DFT results

- θ-Al2O3 (space group C2/m), vacancy of Al, charge +1, spin 1, on the Al site with 4 O at a mean 1.77 Å, about C1 symmetry, nucleus: Al with 6 O at 1.84 to 2.00 Å, 1.89 Å from the atom with the most spin, mean of 2 alike: r2SCAN on HSE06 geometries (remark: the state is in doubt) ²⁷Al quadrupolar coupling constant 3.30 MHz, Voronoi spin population of the atom -0.006 electrons
- amorphous SiO2 with 4.1 OH per nm², reaction O-[C4H12NSi]* + Hf(NEtMe)4 → O-Hf(NEtMe)3* + [C4H12NSi]NEtMe (Hf(NEtMe)4 = tetrakis(ethylmethylamido)hafnium) at a full inhibitor layer of bis(dimethylamino)dimethylsilane (bound by SiMe2(NMe2)2 + H* → SiC4H12N* + C2H7N; 2.1 per nm²), 1.45 nm² cell: optB88-vdW//r2SCAN+rVV10 (remark: not checked against measurements; an unconfirmed saddle; one patch of a glass that a learned potential made; the slab has a lower form) TS energy relative to separated reactants 1.18 eV, energy barrier with respect to the adsorbed state 2.31 eV
- isolated H adatom on Ni(100): RPBE d_min(adatom–Ni) at the lowest-energy adsorption site 1.86 Å, vertical adatom height in the most favourable adsorption site, referenced to the clean surface's outermost atom 0.61 Å, Bader charge at the most stable site -0.27 e, Hirshfeld spin moment (absolute value) of the adsorbed atom at its global-minimum adsorption site 0.01 Bohr magnetons
- STHs (O-O peroxide defect, q = +2) in a-In-Ga-O (In/Ga = 2/1), on atoms within a few Å of an O site at the top of the valence band, originally bonded to In at 2.14 Å, In at 2.19 Å, In at 2.20 Å, In at 2.27 Å, Fermi level at the conduction band minimum, against the perfect film: HISS (remark: a learned potential made the glass; not checked against measurements, and a related check on crystals missed; one site in one model) formation energy of the defect in the +2 charge state 3.21 eV
- amorphous HfO2 with 6.7 OH per nm², reaction OH* + benzotriazole → C6H4N3* + H2O, 1.19 nm² cell: optB88-vdW//r2SCAN+rVV10 (remark: not checked against measurements; one patch of a glass that a learned potential made) ΔE_rxn (separated reactants → separated products, surface annealed) -0.27 eV
- dissociation of SiClN(C(CH₃)(NCH(CH₃)₂))(CH(CH₃)₂)* into SiN(C(CH₃)(NCH(CH₃)₂))(CH(CH₃)₂)* and Cl* on the Si-terminated CoSi₂(111) surface: RPBE//rev-vdW-DF2 (remark: not checked against measurements) ΔEr (each adsorbed species calculated separately) -0.48 eV
- gas-phase reaction B(NH2)(NMe2)2 → B(NMe2)2 + NH2: CCSD(T)//PBE0-D3(BJ) (remark: not checked against measurements) enthalpy of bond dissociation at 298 K 509.2 kJ/mol
- (31-41) twin interface in TaN (WC type): r²SCAN nearest-neighbour N–N distance 2.74 Å, shortest N-Ta distance 2.05 Å, nearest-neighbour Ta–Ta distance 2.66 Å
- gas-phase reaction GaH3(AsH3) → GaH3 + AsH3: a collision-limit estimate on r2SCAN-D4//PBE0-D3(BJ) (remark: not checked against measurements) log10 k∞ (s⁻¹), upper bound, 200 °C 11.3, log10 k∞ (s⁻¹), upper bound, 300 °C 12.0, log10 k∞ (s⁻¹), upper bound, 400 °C 12.5
- clean TiN(100), reaction Ru(PhEt)(Et-chd) → Ru(PhEt)* + Et-chd* (Ru(PhEt)(Et-chd) = (1-ethyl-1,4-cyclohexadiene)(ethylbenzene)ruthenium) at a full inhibitor layer of pyridine (bound by pyridine → C5H4N* + ½ H2; 4.5 per nm²), less one molecule per cell,, 1.78 nm² supercell: rev-vdW-DF2//r2SCAN+rVV10 (remark: not checked against measurements; from a constrained structure, not a true saddle; its electronic state is in doubt) energy barrier with respect to the adsorbed state 4.66 eV
- gas-phase activation of H₂O by Ir(acac) to give the oxidative addition product IrH(acac)(OH), acac: acetylacetonate: ωB97X-D3(BJ) Hirshfeld charge of Ir in the first reactant 0.05 e, second reactant's reacting O–H bond length 0.96 Å, O–H Mayer bond order in the second reactant (reacting bond) 1.00, O Hirshfeld charge (reactant 2) -0.33 e
- amorphous phase of In-Ga-Zn-O with 10:1:1 cation stoichiometry, O atom (bonded to 3 In and 1 Zn; 2.86 Å from the defect) at an O vacancy holding two H (charge +2; as one H on metal and a hydroxyl; the missing O was bonded to 3 In and 1 Zn; nearest metals In at 1.9 Å, In at 2.3 Å, Zn at 2.6 Å, In at 2.8 Å and In at 3.4 Å): HSE06 on r2SCAN geometries (remark: such values missed their lab check; a learned potential made the glass; the sign means little, as η is near 1) ¹⁷O NMR quadrupolar coupling parameter C_Q -4.17 MHz
- amorphous InGaZnO4, In atom (with a share of the trapped electrons; neighbours O at 2.09, 2.19, 2.24, 2.42 and 2.45 Å; nearest metal Zn at 2.76 Å; 4.7 Å from the defect) at interstitial H (charge -1; as a hydroxyl; nearest metals Zn at 2.4 Å, Ga at 2.5 Å, Ga at 2.7 Å, Zn at 2.9 Å and Zn at 2.9 Å): r²SCAN (remark: a learned potential made the glass; it may ionize in a larger cell; metals trap two of the electrons, and in HSE06 such forms are almost never as stable as charge +1) defect-induced increase in the s-electron population of the atom's sphere 0.12
- bare W(110), ordered monolayer of the thiol C6H5F9S (R-SH → RS* + ½ H2, R = 1H,1H,2H,2H-perfluorohexyl), 2.83 molecules per nm², 1 per cell: BEEF-vdW on rev-vdW-DF2 geometries (remark: not checked against measurements) energy change per molecule on reaction of the gas with the uncoated surface (negative if energy is released) -2.59 eV, bare-substrate work function 5.07 eV
- amorphous phase of In-Ga-Zn-O with 4:2:3 cation stoichiometry, Ga atom (bonded to 4 O; 2.62 Å from the defect) at interstitial H (charge +1; as a hydroxyl; nearest metals Zn at 2.5 Å, In at 2.6 Å, Ga at 2.6 Å, In at 3.3 Å and Ga at 3.4 Å): LAK on r2SCAN geometries (remark: such values missed their lab check; a learned potential made the glass; includes a lasting rearrangement of the glass) ⁷¹Ga NMR quadrupolar coupling parameter C_Q 19.0 MHz
- decomposition of surface-bound CH₃CNHCH₃ to surface-bound CH₃CNHCH₂ and hydrogen adatom on Rh(111): r2SCAN+rVV10//rev-vdW-DF2 (remark: the same calculation in rev-vdW-DF2 missed its lab check; the slab's lower magnetic state isn't used) activation barrier relative to the adsorbed reactant 0.82 eV